Computed values

With r²SCAN, we obtain for ordered Mg₁.₅Zn₀.₅Rh [Cmmm, #65] an interband ε_2 at 0.5 eV of 74, an interband ε_2 at 0.75 eV of 38, an interband ε_2 at 1 eV of 31, an interband ε_2 at 1.25 eV of 27, an interband ε_2 at 1.5 eV of 21 and an interband ε_2 at 2 eV of 13.
Calculations on Hf₂SiP₃ [P4̄m2, #115] with r²SCAN yield an interband ε_2 at 0.5 eV of 37, an interband ε_2 at 0.75 eV of 19, an interband ε_2 at 1 eV of 22, an interband ε_2 at 1.25 eV of 17, an interband ε_2 at 1.5 eV of 16 and an interband ε_2 at 2 eV of 15.
With r²SCAN, we obtain for ZrCu7In5 [Imm2] an interband ε_2 at 0.5 eV of 100, an interband ε_2 at 0.75 eV of 67, an interband ε_2 at 1 eV of 35, an interband ε_2 at 1.25 eV of 29, an interband ε_2 at 1.5 eV of 26 and an interband ε_2 at 2 eV of 19.
Calculations on Al₅PtNiLa [Imm2, #44] with r²SCAN yield an interband ε_2 at 3 eV of 14 and an interband ε_2 at 5 eV of 8.7.
Calculations on Cu₃Rh [Pm3̄m, #221] with r²SCAN yield an interband ε_2 at 0.5 eV of 111, an interband ε_2 at 0.75 eV of 45, an interband ε_2 at 1 eV of 39, an interband ε_2 at 1.25 eV of 28, an interband ε_2 at 1.5 eV of 22 and an interband ε_2 at 2 eV of 17.
Calculations on PbPd₂Sc [Fm3̄m, #225] with r²SCAN yield an interband ε_2 at 0.5 eV of 57, an interband ε_2 at 0.75 eV of 34, an interband ε_2 at 1 eV of 13, an interband ε_2 at 1.25 eV of 13, an interband ε_2 at 1.5 eV of 32 and an interband ε_2 at 2 eV of 9.7.
Calculations on SnAg₂Ca₃ [P3̄m1, #164] with r²SCAN yield an interband ε_2 at 3 eV of 9.3 and an interband ε_2 at 5 eV of 4.5.
Calculations on In₂ZrLa [P4/mmm, #123] with r²SCAN yield an interband ε_2 at 0.5 eV of 22, an interband ε_2 at 0.75 eV of 49, an interband ε_2 at 1 eV of 29, an interband ε_2 at 1.25 eV of 26, an interband ε_2 at 1.5 eV of 26 and an interband ε_2 at 2 eV of 21.
With r²SCAN, we obtain for Ga₂Ag₂Sc [R3̄m, #166] an interband ε_2 at 0.5 eV of 40, an interband ε_2 at 0.75 eV of 34, an interband ε_2 at 1 eV of 32, an interband ε_2 at 1.25 eV of 36, an interband ε_2 at 1.5 eV of 28 and an interband ε_2 at 2 eV of 16.
With r²SCAN, we obtain for Al₉Rh₃La₂ [Cmcm, #63] an interband ε_2 at 0.5 eV of 40, an interband ε_2 at 0.75 eV of 21, an interband ε_2 at 1 eV of 10, an interband ε_2 at 1.25 eV of 13, an interband ε_2 at 1.5 eV of 19 and an interband ε_2 at 2 eV of 25.
Calculations on Al₂MgSc [Cmcm, #63] with r²SCAN yield an interband ε_2 at 0.5 eV of 46, an interband ε_2 at 0.75 eV of 32, an interband ε_2 at 1 eV of 38, an interband ε_2 at 1.25 eV of 27, an interband ε_2 at 1.5 eV of 25 and an interband ε_2 at 2 eV of 26.
Calculations on La2AuGa4Al3 [P-4m2] with r²SCAN yield an interband ε_2 at 0.5 eV of 73, an interband ε_2 at 0.75 eV of 51, an interband ε_2 at 1 eV of 41, an interband ε_2 at 1.25 eV of 38, an interband ε_2 at 1.5 eV of 35 and an interband ε_2 at 2 eV of 31.
Calculations on ScGaGe [Cmcm] with r²SCAN yield an interband ε_2 at 3 eV of 16 and an interband ε_2 at 5 eV of 9.3.
Calculations on Ca3MgGa3 [Cmcm] with r²SCAN yield an interband ε_2 at 3 eV of 6.6 and an interband ε_2 at 5 eV of 5.1.
With r²SCAN, we obtain for TaCoGe [Pnma] an interband ε_2 at 3 eV of 16 and an interband ε_2 at 5 eV of 11.
With r²SCAN, we obtain for Sn₂ZnRhSr [P4/nmm, #129] an interband ε_2 at 3 eV of 9.8 and an interband ε_2 at 5 eV of 5.7.
With r²SCAN, we obtain for In₄PdIrY₂ [Amm2, #38] an interband ε_2 at 3 eV of 14 and an interband ε_2 at 5 eV of 7.6.
Calculations on cubic perovskite YbCsF₃ with r²SCAN yield an interband ε_2 at 3 eV of 0.71 and an interband ε_2 at 5 eV of 0.06.
With r²SCAN, we obtain for Zn₂NiMn [I4/mmm, #139] an interband ε_2 at 3 eV of 15 and an interband ε_2 at 5 eV of 7.2.
Calculations on Sc3Hf2Zr [P21/m] with r²SCAN yield an interband ε_2 at 3 eV of 15 and an interband ε_2 at 5 eV of 5.8.
Calculations on Sc₃Y₂Si₄ [P2₁/c, #14] with r²SCAN yield an interband ε_2 at 3 eV of 11 and an interband ε_2 at 5 eV of 10.
With r²SCAN, we obtain for AlZrHf₆ [Amm2, #38] an interband ε_2 at 3 eV of 11 and an interband ε_2 at 5 eV of 8.4.
With r²SCAN, we obtain for AlIrY₂ [P2₁/m, #11] an interband ε_2 at 0.5 eV of 70, an interband ε_2 at 0.75 eV of 57, an interband ε_2 at 1 eV of 43, an interband ε_2 at 1.25 eV of 31, an interband ε_2 at 1.5 eV of 25 and an interband ε_2 at 2 eV of 13.
With r²SCAN, we obtain for YbCo2Si2 [I4/mmm] an interband ε_2 at 3 eV of 9.6 and an interband ε_2 at 5 eV of 6.0.